Calculated properties

WSTe (Cm), free-standing 2D crystal, 2-layer by optB88-vdW (remark: doubtful) => ionization potential 4.36 eV
4H-Ge(0001) surface, 13.4 Å layer with hydrogen surface passivation by PBEsol => ionization potential 4.26 eV
YScInN₃(112̄0) surface (P3m1), slab thickness = 8.4 Å by PBE => ionization potential 3.57 eV
Ga₂S₂Se(010) surface (Cc), slab thickness = 6.6 Å by rev-vdW-DF2 => ionization potential 5.94 eV